Relaxed structures from a DFT study of these cases:
- a Si dangling bond (backed by two Si and one O) with added H near the interface of Al2O3/SiO2 on Si(001)
- a Si dangling bond (backed by two Si and one O) near the interface of Al2O3/SiO2 on Si(001)

They can include metastable forms and reference structures, such as a clean host or a free molecule. Learned potentials proposed many of the starting structures, and made any amorphous part.

A periodic cell (Al42H5O119Si118, charge +1), relaxed in HSE06:
284
Lattice="10.8885 0 0 0 10.8885 0 -0.3053 0.1939 35.7492" pbc="T T T"
Si 7.06 7.1 0.065
Si 1.049 6.582 0.27
Si 6.607 1.163 0.431
Si 9.227 9.394 0.381
Si 3.599 3.578 0.539
Si 9.824 4.286 0.524
Si 1.989 1.821 0.621
Si 4.31 9.968 0.559
Si 5.473 8.176 1.527
Si 2.678 5.454 1.604
Si 8.133 5.535 1.565
Si -0.013 8.229 1.615
Si 5.431 2.739 1.738
Si 8.143 0.022 1.776
Si 0.146 2.749 1.772
Si 2.87 0.18 2.014
Si 4.107 6.819 2.914
Si 9.582 1.394 3.042
Si 6.824 4.165 2.987
Si 9.479 6.884 2.989
Si 1.356 9.591 3.021
Si 1.411 4.171 3.139
Si 6.773 9.516 3.062
Si 4.223 1.487 3.323
Si 2.799 8.236 4.306
Si 0.019 0.039 4.427
Si 8.207 2.785 4.361
Si 5.466 5.513 4.367
Si 10.799 5.483 4.358
Si 8.173 8.214 4.418
Si 2.765 2.841 4.538
Si 5.524 10.883 4.52
Si 1.181 7.06 5.524
Si 1.39 1.402 5.792
Si 6.92 1.388 5.782
Si 4.214 4.122 5.823
Si 9.531 4.117 5.798
Si 6.827 6.843 5.766
Si 4.104 9.543 5.809
Si 9.534 9.585 5.781
H 2.004 5.982 6.351
Si 2.75 0.041 7.142
Si 5.553 2.721 7.14
Si 8.176 5.487 7.139
Si 8.229 0.049 7.177
Si 0.034 2.754 7.152
Si 0.003 8.246 7.154
Si 5.492 8.195 7.152
Si 2.977 5.294 7.409
Si 4.147 1.387 8.485
Si 9.59 1.388 8.536
Si 6.841 4.125 8.509
Si 9.569 6.828 8.497
Si 1.414 9.559 8.501
Si 6.86 9.561 8.524
Si 1.379 4.066 8.598
Si 4.157 6.902 8.594
Si 8.222 2.784 9.837
Si 2.828 2.735 9.897
Si 0.044 5.516 9.906
Si 5.472 5.454 9.899
Si 2.736 8.22 9.914
Si 8.241 8.197 9.883
Si 0.057 10.88 9.871
Si 5.459 10.896 9.865
Si 6.828 1.425 11.132
Si 1.467 1.328 11.172
Si 9.561 4.13 11.22
Si 6.843 6.83 11.208
Si 4.111 4.145 11.316
Si 1.403 6.872 11.309
Si 4.111 9.542 11.278
Si 9.634 9.513 11.282
Si 8.215 0.087 12.428
Si 0.134 2.743 12.428
Si 5.532 2.751 12.574
Si 8.162 5.477 12.58
Si 5.477 8.141 12.598
Si 2.747 10.901 12.634
Si 2.733 5.522 12.707
Si 0.089 8.181 12.778
Si 9.616 1.442 13.713
Si 6.873 9.625 13.757
Si 4.132 1.416 13.892
Si 1.295 4.081 13.948
Si 6.873 4.083 13.992
Si 9.511 6.724 14.03
Si 4.167 6.831 14.116
Si 1.465 9.627 14.178
Si 8.675 3.059 15.103
Si 8.396 8.505 15.097
Si 5.416 10.81 15.127
Si 2.923 2.947 15.189
Si 10.345 4.854 15.229
Si 10.573 10.83 15.232
O 9.631 9.516 15.348
Si 5.254 5.108 15.37
Si 3.191 8.551 15.435
O 4.025 4.072 15.587
O 4.39 9.628 15.592
H 6.063 0.523 16.316
O 8.299 2.216 16.472
O 2.333 2.363 16.586
H 10.745 5.172 16.626
O 7.737 8.35 16.581
O 10.435 0.652 16.698
O 5.782 5.358 16.879
O 2.883 8.187 17.009
Si 9.189 1.329 17.52
O 7.888 6.242 18.028
Si 8.093 7.824 18.045
Si 2.583 2.371 18.177
O 3.837 10.392 18.237
O 8.32 0.271 18.348
Si 6.519 5.419 18.309
Si 3.237 8.898 18.422
O 4.153 1.991 18.53
O 9.82 2.429 18.518
O 9.583 8.052 18.628
O 1.63 1.283 18.882
O 2.318 3.827 18.851
O 6.956 4.017 18.978
O 7.086 8.652 19.119
O 1.833 9.035 19.236
Si 4.331 0.589 19.312
O 5.723 6.158 19.453
O 4.191 8.208 19.462
Al 7.606 10.352 19.696
O 5.837 0.228 19.885
Al 5.729 7.757 20.043
Si 9.958 2.713 20.078
O 0.111 3.909 20.28
Si 9.679 8.016 20.259
Si 1.726 4.027 20.353
Al 1.541 1.013 20.581
Si 7.079 3.79 20.578
O 9.174 9.543 20.618
O 3.49 0.692 20.741
O 10.551 1.323 20.818
O 8.549 3.087 20.756
Si 1.561 8.769 20.778
O 8.919 6.794 20.897
O 0.262 7.878 20.87
O 5.912 2.803 21.036
O 2.177 5.409 20.956
O 2.152 2.659 21.24
O 7.802 0.463 21.284
Al 6.239 1.167 21.415
O 1.384 10.262 21.496
Al 9.487 10.972 21.648
O 7.166 5.026 21.654
O 6.023 8.138 21.691
O 2.544 8.147 21.922
Al 3.548 1.913 22.238
Al 8.816 5.614 22.159
Al 2.877 6.381 22.174
O 4.5 5.826 22.523
O 5.142 1.138 22.785
O 9.876 4.513 22.893
Al 6.283 5.899 23.091
Al 2.348 9.92 23.065
Al 5.571 8.639 23.241
O 9.993 10.877 23.252
O 2.592 0.815 23.376
O 3.352 3.15 23.548
O 8.076 6.41 23.564
O 4.035 9.528 23.573
O 2.34 5.822 23.777
Al 4.006 4.753 23.936
O 5.874 4.503 24.086
O 6.4 9.997 24.098
Al 4.934 11 24.18
O 0.502 2.453 24.255
O 5.825 7.271 24.271
Al 10.123 3.733 24.379
Al 10.182 1.148 24.492
Al 2.203 2.178 24.523
O -0.139 7.516 24.474
O 1.665 9.413 24.617
Al 1.047 6.268 24.843
Al 9.02 7.192 24.801
O 8.964 2.359 24.909
O 8.847 8.931 25.031
Al -0.13 9.253 25.239
O -0.052 4.96 25.424
Al 7.34 9.619 25.542
O -0.113 0.144 25.736
O 4.094 4.702 25.712
Al 3.157 9.379 25.658
Al 5.923 4.232 25.823
O 4.164 10.95 25.757
O 3.776 7.755 25.917
O 5.783 2.3 25.984
Al 5.421 7.197 26
Al 7.638 2.12 26.22
O 2.666 2.172 26.227
O 7.713 0.229 26.317
O 7.602 3.915 26.399
O 1.506 6.538 26.531
O 8.864 6.738 26.525
O 6.253 8.663 26.622
O 6.294 5.847 26.712
Al 4.326 1.702 26.829
O -0.142 9.058 27.05
Al 0.285 5.341 27.208
Al 3.322 4.686 27.255
Al 7.985 5.379 27.319
O 2.511 9.201 27.317
Al 2.653 7.438 27.53
Al 0.178 10.98 27.474
O 1.646 4.211 27.573
O -0.055 2.057 27.71
Al 9.609 7.922 27.734
O 9.657 4.511 27.825
Al 1.665 2.402 27.881
O 8.113 1.895 27.965
O 4.184 3.307 27.995
O 3.911 6.188 27.968
O 1.772 0.567 28.075
Al 8.131 10.955 28.065
O 8.193 8.895 28.244
O 4.368 0.697 28.413
Al 9.469 2.854 28.427
Al 6.413 8.754 28.427
O 10.582 6.611 28.497
Al 3.043 10.345 28.491
O 9.783 10.839 28.721
O 4.648 9.019 28.881
O 6.675 10.705 29
O 8.089 5.748 29.339
O 6.05 7.131 29.425
O 2.328 7.233 29.404
Si 5.476 0.686 29.709
O 2.27 2.716 29.697
Al 9.899 5.286 29.657
Al 4.139 6.713 29.685
Al 4.047 3.25 29.763
O 9.362 3.541 30.05
O 5.365 2.191 30.227
O 0.806 4.823 30.235
O 2.849 9.878 30.206
O 4.104 4.999 30.439
Si 9.958 10.748 30.365
Si 7.122 6.473 30.461
Si 4.33 9.225 30.508
O 0.57 0.182 30.69
Al 1.23 6.657 30.689
O 9.699 9.209 30.723
Si 1.383 3.429 30.943
O 5.157 10.541 30.945
O 8.937 0.909 30.951
O 10.277 6.629 30.998
O 4.351 7.804 31.171
O 7.878 7.626 31.293
Al 9.436 2.496 31.473
Al 1.714 10.138 31.503
Si 9.427 7.898 31.582
O 6.572 5.602 31.722
O 0.261 2.678 31.753
O 2.684 3.617 31.954
Si 3.371 5.085 31.983
O 2.24 6.166 32.01
O 1.204 8.479 31.975
O 8.311 2.882 32.676
O 2.563 10.963 32.74
O 4.453 5.302 33.131
O 9.836 8.044 33.144
Si 6.036 5.564 33.278
Si 0.515 8.383 33.463
Si 7.739 3.135 34.104
O 6.646 4.321 34.069
O 0.616 9.882 34.063
Si 1.974 10.788 34.201
O 6.285 6.814 34.308
O 1.146 7.361 34.544
O 7.001 1.879 34.816
O 1.541 1.291 34.901
H 3.647 4.01 34.873
H 9.422 10.336 34.967
O 8.958 3.593 35.059
O 2.996 9.865 35.073
O 7.857 8.464 35.575
O 5.166 0.272 35.735
O 10.539 5.612 35.688

A periodic cell (Al42H5O119Si118, net moment 1 μB), relaxed in HSE06:
284
Lattice="10.8885 0 0 0 10.8885 0 -0.3053 0.1939 35.7492" pbc="T T T"
Si 7.051 7.101 0.079
Si 1.039 6.587 0.288
Si 6.6 1.16 0.446
Si 9.221 9.385 0.4
Si 9.821 4.292 0.531
Si 1.988 1.834 0.616
Si 3.598 3.586 0.55
Si 4.304 9.971 0.567
Si 5.461 8.176 1.54
Si 2.672 5.457 1.619
Si 8.123 5.533 1.569
Si 10.867 8.225 1.637
Si 8.137 0.018 1.788
Si 5.423 2.733 1.755
Si 0.143 2.751 1.775
Si 2.857 0.188 2.006
Si 4.096 6.821 2.935
Si 9.581 1.392 3.05
Si 6.821 4.16 2.998
Si 9.475 6.865 3.001
Si 1.359 9.595 3.022
Si 6.77 9.508 3.075
Si 1.406 4.165 3.153
Si 4.216 1.472 3.334
Si 2.769 8.237 4.309
Si 0.016 0.032 4.432
Si 8.204 2.78 4.369
Si 5.456 5.501 4.375
Si 10.798 5.485 4.369
Si 8.172 8.203 4.427
Si 2.767 2.836 4.546
Si 5.519 10.869 4.534
Si 1.147 7.075 5.523
Si 1.389 1.396 5.798
Si 6.918 1.379 5.792
Si 4.215 4.11 5.835
Si 9.537 4.108 5.801
Si 6.822 6.831 5.773
Si 4.096 9.521 5.812
Si 9.525 9.583 5.787
H 2.055 6.117 6.45
Si 5.549 2.715 7.135
Si 8.179 5.475 7.142
Si -0.013 8.249 7.136
Si 2.75 10.914 7.144
Si 8.224 0.044 7.176
Si 0.038 2.749 7.16
Si 5.481 8.175 7.162
Si 3.023 5.241 7.437
Si 4.148 1.379 8.483
Si 9.597 1.373 8.537
Si 6.841 4.112 8.51
Si 9.578 6.822 8.492
Si 1.411 9.536 8.495
Si 6.86 9.543 8.52
Si 1.4 4.048 8.601
Si 4.177 6.858 8.613
Si 8.229 2.771 9.832
Si 2.826 2.716 9.9
Si 5.493 5.445 9.915
Si 0.053 5.5 9.892
Si 2.745 8.198 9.9
Si 8.246 8.182 9.881
Si 0.067 10.862 9.869
Si 5.459 10.879 9.858
Si 6.836 1.404 11.123
Si 1.483 1.297 11.181
Si 9.578 4.112 11.215
Si 6.869 6.807 11.219
Si 4.119 4.128 11.31
Si 1.408 6.856 11.303
Si 4.115 9.518 11.273
Si 9.645 9.494 11.279
Si 8.224 0.069 12.423
Si 0.146 2.718 12.424
Si 5.537 2.726 12.562
Si 8.191 5.46 12.585
Si 5.491 8.123 12.591
Si 2.754 10.864 12.647
Si 2.741 5.505 12.699
Si 0.099 8.16 12.784
Si 9.627 1.419 13.713
Si 6.88 9.609 13.754
Si 4.14 1.395 13.888
Si 1.305 4.065 13.942
Si 6.886 4.056 13.97
Si 9.523 6.708 14.048
Si 4.179 6.815 14.108
Si 1.478 9.592 14.205
Si 8.682 3.04 15.095
Si 8.395 8.491 15.105
Si 5.426 10.796 15.124
Si 2.936 2.935 15.179
Si 10.357 4.832 15.232
Si 10.579 10.807 15.238
Si 5.267 5.084 15.337
O 9.623 9.504 15.388
Si 3.224 8.521 15.461
O 4.042 4.05 15.601
O 4.406 9.617 15.615
H 6.075 0.512 16.314
O 8.3 2.204 16.474
O 2.342 2.356 16.585
H -0.129 5.127 16.636
O 7.717 8.341 16.594
O 10.443 0.641 16.706
O 5.825 5.346 16.84
O 2.976 8.14 17.054
Si 9.193 1.319 17.511
O 7.889 6.242 18.068
Si 8.087 7.823 18.052
Si 2.586 2.371 18.171
O 3.847 10.393 18.25
Si 6.515 5.41 18.283
O 8.323 0.267 18.356
O 4.155 1.997 18.542
O 9.818 2.418 18.52
Si 3.284 8.888 18.454
O 9.579 8.065 18.628
O 1.636 1.284 18.886
O 2.312 3.825 18.852
O 6.95 4.015 18.971
O 7.088 8.64 19.16
O 1.856 9.009 19.234
Si 4.336 0.595 19.319
O 5.669 6.146 19.398
O 4.226 8.278 19.567
Al 7.608 10.356 19.698
O 5.842 0.233 19.9
Si 9.949 2.708 20.075
Al 5.75 7.706 20.075
O 0.099 3.906 20.282
Si 1.713 4.028 20.347
Si 9.677 8.02 20.255
Al 1.543 1.021 20.581
Si 7.075 3.797 20.568
O 9.173 9.545 20.627
O 3.495 0.703 20.75
O 10.548 1.325 20.826
O 8.539 3.082 20.756
Si 1.562 8.769 20.774
O 2.144 5.417 20.95
O 8.922 6.798 20.895
O 0.259 7.885 20.866
O 5.906 2.814 21.036
O 2.146 2.666 21.244
O 7.801 0.459 21.303
Al 6.247 1.184 21.419
O 1.388 10.266 21.487
O 7.156 5.042 21.63
Al 9.491 10.972 21.653
O 6.061 7.918 21.772
O 2.518 8.144 21.938
Al 3.551 1.923 22.234
Al 8.796 5.628 22.161
Al 2.839 6.378 22.177
O 4.459 5.819 22.504
O 5.15 1.157 22.79
O 9.853 4.527 22.901
Al 6.248 5.972 23.031
Al 2.348 9.921 23.056
Al 5.566 8.619 23.25
O 10.007 10.872 23.256
O 2.595 0.821 23.375
O 3.354 3.159 23.546
O 4.047 9.538 23.503
O 8.059 6.446 23.551
O 2.319 5.826 23.784
Al 4.01 4.764 23.927
O 5.875 4.553 24.058
O 6.393 9.986 24.09
Al 4.921 10.991 24.158
O 0.5 2.469 24.25
O 5.785 7.268 24.302
Al 10.112 3.745 24.381
Al 10.186 1.159 24.485
Al 2.203 2.189 24.516
O -0.151 7.535 24.47
O 1.668 9.427 24.617
Al 1.031 6.285 24.847
Al 9.005 7.21 24.793
O 8.961 2.36 24.9
O 8.834 8.949 25.033
Al -0.142 9.271 25.231
O -0.065 4.974 25.426
Al 7.323 9.625 25.549
O -0.111 0.161 25.734
O 4.099 4.721 25.706
Al 3.13 9.4 25.691
O 4.158 10.949 25.741
Al 5.935 4.26 25.791
O 3.754 7.781 25.932
O 5.78 2.326 25.982
Al 5.393 7.198 26.025
Al 7.634 2.136 26.213
O 2.665 2.181 26.22
O 7.694 0.242 26.315
O 7.614 3.936 26.369
O 1.488 6.561 26.533
O 8.85 6.754 26.518
O 6.237 8.67 26.631
O 6.286 5.852 26.725
Al 4.325 1.723 26.826
O -0.154 9.073 27.041
Al 0.275 5.357 27.209
Al 3.326 4.7 27.25
Al 7.981 5.39 27.318
O 2.486 9.217 27.343
Al 2.628 7.451 27.548
Al 0.174 10.996 27.472
O 1.645 4.229 27.559
O -0.06 2.075 27.706
Al 9.597 7.937 27.726
O 9.65 4.523 27.825
Al 1.662 2.422 27.875
O 8.11 1.913 27.956
O 4.171 3.317 27.997
O 3.901 6.208 27.964
O 1.767 0.586 28.072
Al 8.124 10.971 28.062
O 8.183 8.916 28.237
O 4.363 0.709 28.407
Al 9.466 2.868 28.434
Al 6.404 8.768 28.433
O 10.566 6.628 28.488
Al 3.031 10.365 28.508
O 9.78 10.854 28.715
O 4.64 9.037 28.888
O 6.67 10.723 29
O 8.083 5.763 29.334
O 6.041 7.144 29.424
O 2.318 7.241 29.417
Si 5.468 0.701 29.709
O 2.253 2.733 29.682
Al 9.899 5.308 29.662
Al 4.132 6.727 29.689
Al 4.03 3.265 29.77
O 9.358 3.559 30.054
O 5.352 2.206 30.222
O 0.803 4.846 30.239
O 2.839 9.888 30.215
O 4.102 5.015 30.433
Si 9.955 10.76 30.361
Si 7.114 6.483 30.46
Si 4.322 9.24 30.517
O 0.568 0.182 30.694
Al 1.23 6.701 30.735
O 9.688 9.223 30.713
O 8.936 0.93 30.932
Si 1.376 3.447 30.936
O 5.152 10.558 30.944
O 10.265 6.645 30.996
O 4.342 7.817 31.174
O 7.866 7.648 31.281
Al 9.431 2.512 31.48
Al 1.703 10.136 31.523
Si 9.413 7.915 31.58
O 0.26 2.691 31.746
O 6.575 5.611 31.72
O 2.699 3.613 31.925
Si 3.378 5.086 31.986
O 2.241 6.158 32.03
O 1.192 8.456 31.958
O 8.302 2.87 32.681
O 2.588 10.963 32.73
O 4.464 5.298 33.123
O 9.824 8.064 33.137
Si 6.045 5.57 33.287
Si 0.506 8.386 33.466
O 0.627 9.904 34.003
Si 7.742 3.132 34.118
O 6.653 4.321 34.061
Si 1.993 10.8 34.196
O 6.285 6.821 34.305
O 1.129 7.376 34.551
O 7 1.882 34.829
O 1.554 1.302 34.885
H 3.658 4.018 34.887
O 8.969 3.602 35.048
H 9.431 10.32 34.985
O 2.995 9.864 35.066
O 7.852 8.461 35.572
O 5.161 0.271 35.728
O 10.535 5.616 35.681

A periodic cell (Al42H5O119Si118, charge -1), relaxed in HSE06:
284
Lattice="10.8885 0 0 0 10.8885 0 -0.3053 0.1939 35.7492" pbc="T T T"
Si 7.106 7.078 0.113
Si 1.065 6.57 0.3
Si 6.622 1.132 0.445
Si 9.261 9.36 0.428
Si 9.849 4.282 0.535
Si 2.012 1.792 0.636
Si 3.614 3.556 0.556
Si 4.335 9.944 0.564
Si 5.493 8.157 1.542
Si 2.699 5.438 1.621
Si 8.185 5.52 1.62
Si 5.454 2.715 1.744
Si 0.014 8.2 1.666
Si 0.158 2.725 1.768
Si 8.155 10.884 1.792
Si 2.888 0.139 2.021
Si 4.119 6.815 2.935
Si 9.594 1.373 3.049
Si 6.842 4.14 3.001
Si 1.42 4.142 3.149
Si 9.545 6.846 3.066
Si 1.396 9.549 3.066
Si 6.799 9.487 3.087
Si 4.244 1.456 3.326
Si 8.221 2.765 4.377
Si 5.476 5.49 4.362
Si 2.79 8.173 4.376
Si 8.195 8.182 4.447
Si 0.04 10.91 4.427
Si 2.787 2.817 4.537
Si 0.01 5.48 4.451
Si 5.537 10.858 4.536
Si 1.398 1.385 5.8
Si 6.914 1.386 5.799
Si 9.553 4.1 5.803
Si 4.158 4.181 5.823
Si 1.419 6.836 5.77
Si 6.819 6.822 5.781
Si 4.118 9.521 5.824
Si 9.576 9.555 5.785
Si 5.525 2.777 7.115
Si 8.192 5.474 7.14
Si 0.062 8.198 7.131
Si 0.047 2.748 7.163
Si 2.771 5.506 7.176
Si 5.491 8.185 7.184
Si 2.769 10.916 7.156
Si 8.266 10.924 7.166
Si 4.117 1.461 8.449
Si 9.592 1.388 8.54
Si 1.403 4.132 8.529
Si 6.85 4.117 8.508
Si 9.592 6.822 8.49
Si 4.114 6.853 8.55
Si 1.418 9.544 8.505
Si 6.929 9.521 8.496
H 4.312 9.728 8.636
Si 5.256 10.69 9.64
Si 8.175 2.729 9.85
Si 2.805 2.788 9.858
Si 0.031 5.483 9.89
Si 5.452 5.451 9.864
Si 2.744 8.198 9.908
Si 8.272 8.178 9.877
Si 0.057 10.869 9.861
Si 6.71 1.301 11.014
Si 1.473 1.336 11.143
Si 9.538 4.096 11.197
Si 6.829 6.822 11.177
Si 4.111 4.141 11.3
Si 1.388 6.856 11.288
Si 4.076 9.503 11.315
Si 9.635 9.509 11.284
Si 8.172 0.087 12.372
Si 0.118 2.718 12.417
Si 5.534 2.703 12.505
Si 8.144 5.463 12.551
Si 5.477 8.127 12.599
Si 2.729 10.896 12.637
Si 2.723 5.513 12.689
Si 0.083 8.164 12.773
Si 9.588 1.403 13.689
Si 6.874 9.62 13.742
Si 4.129 1.417 13.87
Si 6.85 4.045 13.938
Si 1.288 4.066 13.93
Si 9.488 6.714 14.014
Si 4.164 6.814 14.105
Si 1.454 9.61 14.188
Si 8.656 3.041 15.062
Si 8.379 8.496 15.093
Si 5.409 10.806 15.099
Si 2.925 2.945 15.169
Si 10.326 4.835 15.198
Si 10.549 10.804 15.224
Si 5.249 5.079 15.326
Si 3.209 8.536 15.438
O 9.603 9.499 15.435
O 4.02 4.058 15.635
O 4.387 9.635 15.616
H 6.054 0.521 16.294
O 8.284 2.226 16.468
O 2.33 2.356 16.582
H 10.703 5.135 16.609
O 7.692 8.322 16.587
O 10.429 0.658 16.694
O 5.829 5.348 16.83
O 2.96 8.156 17.044
Si 9.181 1.338 17.49
Si 8.077 7.823 18.041
O 7.883 6.242 18.096
Si 2.576 2.379 18.159
O 3.84 10.406 18.249
Si 6.502 5.411 18.274
O 8.317 0.289 18.356
Si 3.277 8.898 18.436
O 4.145 2.013 18.549
O 9.809 2.43 18.514
O 9.569 8.07 18.623
O 1.63 1.293 18.887
O 2.301 3.83 18.853
O 6.934 4.015 18.971
O 7.082 8.646 19.159
O 1.853 9.024 19.231
Si 4.328 0.607 19.314
O 5.654 6.145 19.395
O 4.218 8.287 19.557
Al 7.6 10.364 19.682
O 5.833 0.244 19.897
Si 9.938 2.713 20.066
Al 5.742 7.709 20.06
Si 9.671 8.027 20.246
O 0.088 3.909 20.29
Si 1.702 4.03 20.345
Al 1.535 1.028 20.576
Si 7.066 3.803 20.564
O 9.17 9.552 20.622
O 3.49 0.709 20.752
O 10.54 1.331 20.823
O 8.531 3.087 20.757
Si 1.558 8.777 20.766
O 8.922 6.809 20.902
O 0.255 7.893 20.858
O 5.899 2.823 21.047
O 2.132 5.417 20.955
O 2.136 2.671 21.249
O 7.792 0.459 21.302
Al 6.24 1.19 21.413
O 1.383 10.273 21.488
O 7.152 5.049 21.629
Al 9.483 10.977 21.644
O 6.049 7.91 21.768
O 2.511 8.15 21.936
Al 3.547 1.927 22.227
Al 8.792 5.633 22.158
Al 2.832 6.383 22.173
O 4.451 5.823 22.503
O 5.147 1.16 22.788
O 9.847 4.536 22.907
Al 6.241 5.982 23.02
Al 2.344 9.923 23.05
Al 5.562 8.622 23.244
O 9.998 10.878 23.251
O 2.596 0.823 23.378
O 3.354 3.163 23.545
O 8.053 6.453 23.549
O 4.043 9.54 23.499
O 2.316 5.833 23.786
Al 4.008 4.769 23.926
O 5.873 4.563 24.056
O 6.387 9.99 24.089
Al 4.913 10.994 24.152
O 0.499 2.475 24.25
O 5.78 7.275 24.3
Al 10.111 3.751 24.383
Al 10.183 1.165 24.478
Al 2.203 2.193 24.513
O -0.156 7.54 24.469
O 1.666 9.43 24.615
Al 1.028 6.292 24.846
Al 8.999 7.215 24.79
O 8.96 2.366 24.902
O 8.829 8.954 25.031
Al -0.146 9.276 25.225
O -0.066 4.98 25.427
Al 7.318 9.632 25.548
O -0.113 0.166 25.727
O 4.098 4.724 25.705
Al 3.127 9.404 25.69
O 4.157 10.953 25.74
Al 5.936 4.268 25.788
O 3.753 7.787 25.932
O 5.781 2.332 25.984
Al 5.392 7.204 26.023
Al 7.634 2.142 26.216
O 2.666 2.186 26.218
O 7.694 0.247 26.316
O 7.613 3.942 26.371
O 1.486 6.57 26.532
O 8.845 6.76 26.516
O 6.237 8.674 26.632
O 6.285 5.858 26.724
Al 4.324 1.729 26.828
O -0.156 9.079 27.035
Al 0.275 5.363 27.209
Al 3.329 4.704 27.252
Al 7.982 5.395 27.322
O 2.484 9.222 27.343
Al 0.173 11.002 27.465
O 1.646 4.236 27.552
Al 2.626 7.456 27.55
O -0.06 2.081 27.699
Al 9.595 7.943 27.722
O 9.652 4.527 27.823
Al 1.661 2.428 27.87
O 8.114 1.917 27.957
O 4.172 3.322 28.001
O 3.902 6.216 27.961
O 1.765 0.591 28.067
Al 8.128 10.974 28.064
O 8.183 8.924 28.235
O 4.361 0.711 28.404
Al 9.47 2.873 28.436
Al 6.404 8.772 28.436
O 10.563 6.634 28.481
Al 3.026 10.37 28.51
O 9.787 10.856 28.712
O 4.64 9.038 28.89
O 6.67 10.729 28.997
O 8.084 5.765 29.333
O 6.044 7.147 29.426
O 2.319 7.246 29.417
Si 5.467 0.706 29.707
O 2.25 2.736 29.668
Al 9.906 5.315 29.664
Al 4.136 6.736 29.687
Al 4.026 3.274 29.779
O 9.368 3.564 30.055
O 5.351 2.211 30.217
O 0.81 4.855 30.233
O 2.834 9.89 30.214
O 4.116 5.029 30.427
Si 9.965 10.762 30.36
Si 7.117 6.482 30.466
Si 4.318 9.247 30.518
O 0.576 0.178 30.704
O 9.69 9.224 30.704
Al 1.237 6.723 30.752
O 8.947 0.938 30.919
Si 1.386 3.457 30.927
O 5.152 10.562 30.94
O 10.265 6.648 30.992
O 4.339 7.823 31.174
O 7.869 7.655 31.274
Al 9.447 2.515 31.483
Al 1.707 10.129 31.54
Si 9.416 7.92 31.578
O 0.277 2.699 31.742
O 6.591 5.609 31.726
O 2.733 3.608 31.892
O 1.197 8.433 31.941
Si 3.395 5.091 31.985
O 2.239 6.141 32.034
O 8.32 2.861 32.682
O 2.632 10.949 32.721
O 4.473 5.326 33.121
O 9.833 8.07 33.13
Si 6.061 5.553 33.301
Si 0.517 8.377 33.465
O 0.661 9.908 33.949
O 6.617 4.259 34.033
Si 7.749 3.112 34.121
Si 2.036 10.787 34.192
O 6.342 6.778 34.331
O 1.134 7.376 34.551
O 7.042 1.845 34.827
O 1.593 1.282 34.883
H 3.644 3.968 34.88
O 8.961 3.636 35.035
H 9.488 10.289 35.014
O 3.021 9.834 35.057
O 7.899 8.438 35.572
O 5.175 0.256 35.707
O 10.563 5.601 35.67
